Crystal	Space group	Theory	Remark	Mixing energy relative to SrO and SrS in the Fm-3m structure [meV atom⁻¹]
Sr2SO	No. 123	DFT-r2SCAN	doubtful: it includes the strain energy of another functional's geometry	257.1